At the DFT (PBEsol) level, tetragonal Cs$_4$H$_3$F (I4/mmm, #139) shows an elastic Debye temperature of 155.4 K.

At the PBEsol+U level, tetragonal LaLuCu$_2$O$_2$S$_2$ (P4mm, #99) shows an elastic Debye temperature of 259.9 K.

According to HSE06 hybrid DFT, tetragonal TaRh$_2$Al (P4/mmm, #123) has an elastic Debye temperature of 431.3 K.

At the DFT (PBEsol) level, monoclinic Ca$_2$Si$_3$O$_8$ (C2/m, #12) shows an elastic Debye temperature of 696.0 K.

At the DFT (PBEsol) level, orthorhombic Ag$_3$CuAu$_2$Sn$_2$ (Amm2, #38) shows an elastic Debye temperature of 173.8 K.

According to DFT (PBEsol), tetragonal AcAgOSe (P4/nmm, #129) has an elastic Debye temperature of 247.0 K.

At the DFT (PBEsol) level, tetragonal TiIr$_2$Ga (P4/mmm, #123) shows an elastic Debye temperature of 355.4 K.

According to HSE06 hybrid DFT, trigonal RuIr$_2$Ag (P3m1, #156) has an elastic Debye temperature of 321.3 K.